Crystal & Symmetry & System & Functional & Remark & Result & experimental value \\
\hline
Hf$_4$SbAsP$_2$ & P$\bar{6}$m2 & (11$\bar{2}$0) slab, d$_{slab}$ = 9.3 Å & rev-vdW-DF2 & - & calculated band gap 0.00 eV & - \\
Ag$_{11}$AuSn$_4$ & Pm & distant dopant pair & rev-vdW-DF2 & doubtful & density of states within about 0.4 eV of the Fermi level 0.291 states/eV per atom & - \\
InBi & P4/nmm & point defect Al$_{In}$, 1 out of 16 & LDA & - & density of states within about 0.4 eV of the Fermi level 0.357 states/eV per atom & - \\
zinc-blende FeN & - & - & r²SCAN & - & lattice constant a 4.208 Å; density 6.227 g/cm³; mean distance to the nearest neighbour 1.822 Å; mean distance from Fe to its 4 nearest neighbours 1.822 Å & a = 4.33 Å (γ″, zincblende) \\
In2Ga6As3PSb4 & Fmm2 & - & HSE & - & mean distance from As to its 4 nearest neighbours 2.575 Å & - \\
Cs$_8$Rb$_2$KNaAs$_4$ & Imm2 & - & LDA & doubtful: it includes the strain energy of another functional's geometry & energy of mixing from Cs4RbKAs2 and Cs4RbNaAs2 in the P-6m2 structure -0.530 meV/atom & - \\
Cd$_3$Zn$_2$Se$_2$Te$_3$ & R3m & (11$\bar{2}$0) slab, d$_{slab}$ = 8.7 Å & r²SCAN & - & ionization potential 5.67 eV & - \\
Sc5PtAu4 & P4/mmm & (101) surface, 6.6 Å film & r²SCAN+SOC & doubtful: it includes the strain energy of another functional's geometry & surface energy 1.51 J/m2 & - \\
UPtIn & P$\bar{6}$2m & - & optB88-vdW & - & magnetic moment 0.72 μB/atom & saturation moment per atom = 0.0833 μB (Fe2P type, polycrystal, 4.2 K, spontaneous moment) \\
BaSrBiAt & R3m & (11$\bar{2}$0) slab, d$_{slab}$ = 7.5 Å & r²SCAN+D4+SOC & doubtful: it includes the strain energy of another functional's geometry & surface energy 0.57 J/m2 & - \\
Zn$_{13}$Al$_2$ & R$\bar{3}$m & neutral point defect Vac$_{Zn}$ (9-fold site), calculated in a cell of 30 atoms & GGA-PBEsol & - & density of states within about 0.4 eV of the Fermi level 0.319 states/eV per atom & - \\
AgBSe2 & P-1 & sheet, 1 layer & N12-SX & - & electron affinity 3.54 eV & - \\
Pt$_4$S$_2$Se$_3$Te$_3$ & P1 & neutral point defect Te$_{Pt}$ (next to 2 S and 4 Te), calculated in a cell of 24 atoms & r²SCAN & - & density of states within about 0.4 eV of the Fermi level 0.277 states/eV per atom & - \\
NaH$_2$I & P2$_1$/m & two-dimensional (2D) nanosheet, 3-layer slab & r²SCAN & - & electron affinity 1.02 eV & - \\
ZrPdGe & Cmc21 & - & HSE & - & density of states within about 0.4 eV of the Fermi level 0.215 states/eV per atom & - \\
Ti$_4$MnIr & - & film with its surfaces parallel to the (110) planes, roughly 8 Å in thickness, outermost Ir sites occupied by Cu & HSE & - & work function 4.18 eV & - \\